Calculated properties

* a-ZrO2/a-Al2O3 interface with a nearby oxygen vacancy, 0.1 Å into the amorphous Al2O3 from interface 1, at a site bonded to 2 Al + 1 Zr: HSE (remark: one site in one model; the glass itself may hold the carrier; this method missed its lab check) Franck–Condon (vertical) transition level from charge -1 to 0, above E_v of a-ZrO2 3.64 eV, relaxation energy after the vertical transition from charge -1 to 0 1.01 eV, ΔQ = (Σ m_i ΔR_i²)^½ between charge states 0 and -1 3.5 amu^½ Å